Computed values

Within DD-PBE0 + transition-state theory with r²SCAN prefactors, oxygen vacancy occupied by two hydrogen atoms in low-density amorphous InGaZnO4 (5.24 g/cm³) (averaged over sites) (remark: a learned potential made the glass; not checked against measurements) is found to have a log10 hopping rate [s⁻¹], easiest (lowest-E_a) H hop among metals, charge 0, 100 °C of 2.4, a log10 hopping rate [s⁻¹], easiest (lowest-E_a) H hop among metals, charge 0, 250 °C of 5.4 and a log10 hopping rate [s⁻¹], easiest (lowest-E_a) H hop among metals, charge 0, 400 °C of 7.1. Within scalar-relativistic PBE0, the silicon–platinum neutral-atom pair in isolation (lowest-lying state found, central collision (b = 0), energy in the centre-of-mass frame) (remark: not checked against measurements) is found to have a turning-point distance for a collision energy of 1000 eV of 0.574 Å and a turning-point distance for a collision energy of 3000 eV of 0.4019 Å. gaseous SiI2 (name: diiodosilylene) was studied in ωB97X-D3(BJ), where its Hirshfeld charge of the silicon atom equals 0.18 e and its Hirshfeld net atomic charge on each iodine equals -0.09 e. the reaction Ru(CH2CHCHCH2)(PhEt)* → Ru(cyclo[C(CHCH3)CHCHCHCHCH])(CH2CHCHCH2)* + H* on Ru(0001) precovered with 0.6 PhEt per nm² (1.59 nm² cell, PhEt: ethylbenzene) was studied in r²SCAN+rVV10//rev-vdW-DF2 (remark: the same calculation in rev-vdW-DF2 missed its lab check on clean surfaces' barriers), where its activation energy from the adsorbed reactant equals 0.34 eV, its transition-state energy relative to the gas-phase reactant equals -2.92 eV and its transition-state energy relative to that on the clean surface, both referenced to the gas phase equals 0.52 eV.